Calculated properties

Calculations on KCs2At3 [No. 164] with HSE06 yield a computed bandgap energy of 3.95 eV.
Calculations on Pb4ZnSSe4 [No. 44] with HISS yield a computed bandgap energy of 0.98 eV.
With PBEsol, we obtain for ordered Hg0.2Cd0.8Se0.2Te0.8 [No. 160] (+1.5% isotropic strain within the (0001) plane) an energy relative to the unstrained structure of 3.370 meV per atom and a ⟨σ∥⟩ (tension positive) of 1.080 GPa.
With PBEsol, we obtain for Na2LiAc3Sb3H3 [R32] a CBM effective mass of 0.27 m_0.
With DD-r²SCANH, we obtain for ordered Cd0.2Zn0.8S0.6Te0.4 [No. 44] a computed direct band gap of 2.072 eV.
Calculations on intermetallic Cr2CoAl3 [No. 123] with r2SCAN (remark: not the ground state) yield a mass per unit volume of 5.150 g cm⁻³, an average nearest-neighbor distance of 2.551 Å, a lattice parameter a of 2.981 Å, a length of lattice vector c of 8.849 Å and a mean Cr-site bond distance (CN = 12) of 2.728 Å.
Calculations on ScGeS [P4/nmm] with HISS yield a computed bandgap energy of 0.00 eV.
With r2SCAN, we obtain for D019 InNi3 (uniaxially strained by -0.8% along [1-100]) a mean lateral strain ε_lat of 0.262 %.
Calculations on ordered In0.25Ga0.75P0.25As0.75 [No. 38] with PBEsol yield a lowest optical-branch frequency at the BZ center (negative for an imaginary mode) of 41.96 1/cm, a κl,avg (300 K) of 16.41 W/m-K and a lattice thermal conductivity (κxx + κyy + κzz)/3 at 300 K with one isotope per element of 16.54 W/m-K.
With r2SCAN, we obtain for the thorium osmium hydride ThOsH6 [No. 166] (+3% isotropic strain within the (10-10) plane) a length of lattice vector c of 11.98 Å, a mass per unit volume of 9.834 g cm⁻³, an average nearest-neighbor distance of 1.790 Å, a shortest center-to-vertex distance in the Os coordination polyhedron of 1.688 Å, a longest Os–neighbour distance in the first coordination sphere of 1.689 Å and a relative change in the (10-10) interplanar spacing of -1.713 %.
With PET-OMat-S (machine-learned potential), we obtain for the barium lanthanum silver sulfide BaLaAgS3 [No. 63] an atomic volume of 26.7 Å3/atom.
With MACE-MPA-0 (machine-learned potential), we obtain for the titanium oxide Ti3O [No. 65] a lowest optical-branch frequency at the BZ center (negative for an imaginary mode) of 72.06 1/cm.
Calculations on InHg2AgSe3S [No. 8] with PET-OMat-S+D3(BJ) (machine-learned potential) yield an enthalpy of formation of -0.28 eV/atom.
With PBEsol, we obtain for Ba4SnSiSe8 [Pm] (on the lattice of Ba4SnSiS8) (remark: doubtful) a direction-averaged optical dielectric constant of 7.132 and a n_avg (long-wavelength limit, mean over directions) of 2.671.
With PET-MAD-S 1.6 (machine-learned potential), we obtain for BaPbF2Br2 [P4mm] an atomic volume of 23.8 Å3/atom.
Calculations on ordered In0.4Ga0.2Al0.4Sb [No. 44] with LDA yield an enthalpy of formation of -0.12 eV/atom.
Calculations on the lanthanum palladium copper germanide La2PdCuGe2 [No. 187] with HSE06 (remark: without LO-TO splitting) yield a highest phonon wavenumber at q = 0 (without LO–TO splitting) of 219 1/cm.
Calculations on B5N3PAs [No. 44] with HSE06 yield a computed bandgap energy of 1.17 eV.
With LDA, we obtain for Ca2SeF2 [I4/mmm] (remark: without LO-TO splitting) a highest phonon wavenumber at q = 0 (without LO–TO splitting) of 380 1/cm.
With PBEsol, we obtain for GaCdSbSe [No. 160] (remark: without LO-TO splitting) a highest phonon wavenumber at q = 0 (without LO–TO splitting) of 222 1/cm.
Calculations on HfCuIn [P63mc] with r2SCAN (remark: without LO-TO splitting) yield a highest phonon wavenumber at q = 0 (without LO–TO splitting) of 213 1/cm.
With r2SCAN, we obtain for Nb2Mo4RuPt [Pmmm] an atomic volume of 15.9 Å3/atom.
With HSE06, we obtain for Sr2Ca2Bi2S [I4/mmm] (-4.5% uniaxial strain along [001]) (remark: without LO-TO splitting) a highest phonon wavenumber at q = 0 (without LO–TO splitting) of 376 1/cm.
Calculations on ordered Cs0.25Rb0.5Li0.25F [No. 44] with PBEsol yield an enthalpy of formation of -2.65 eV/atom.
With PET-OMat-S (machine-learned potential), we obtain for Ta6CN5 [R32] an elastic stiffness coefficient c44 of 182.7 GPa, a Hill-averaged Poisson ratio of 0.235, a longitudinal wave speed cL in a polycrystal of 6.509 km/s, a polycrystalline transverse sound velocity of 3.830 km/s and a Debye temperature from elastic wave velocities of 567.7 K.
With LDA, we obtain for Nb2N (diniobium nitride) [No. 136] a computed bandgap energy of 0.00 eV. In the lab, Nb2N (phase not stated) shows a band gap of 0 eV (a metal, no gap).
Calculations on Sc2Se3 (scandium(III) selenide) [No. 71] with PET-OMat-S (machine-learned potential) (remark: without LO-TO splitting) yield a highest phonon wavenumber at q = 0 (without LO–TO splitting) of 267 1/cm.
Calculations on intermetallic TiZn [No. 123] with PBEsol yield a density of states within about 0.2 eV of the Fermi energy of 1.066 states/eV per atom, a Fermi velocity averaged over the Fermi surface of 3.268 10⁵ m/s, an isotropically averaged Drude plasma energy of 4.992 eV, an intraband plasma energy for polarisation parallel to the basal plane of 5.423 eV, a free-carrier plasma energy in the c direction of 3.993 eV and an orientation-averaged ρλ product of 7.812 10⁻¹⁶ Ω m².
With WC, we obtain for ordered CdS0.5Se0.5 [No. 115] an enthalpy of formation of -0.59 eV/atom.
With PET-OMat-S (machine-learned potential), we obtain for BaSrLa2I10 [C2] an atomic volume of 40.8 Å3/atom.
With MACE-MPA-0 (machine-learned potential), we obtain for HfZr3O [Pm-3m] a modulus of rigidity (Hill average) of 52.64 GPa, a VRH Young's modulus of 138.4 GPa, an elastic stiffness coefficient c11 of 164.7 GPa, an elastic stiffness coefficient c12 of 104.8 GPa, an elastic stiffness coefficient c44 of 76.80 GPa and a Hill-averaged Poisson ratio of 0.315.
Calculations on CsK2Nb3O9 [P3m1] with HSE06 yield a computed bandgap energy of 3.95 eV.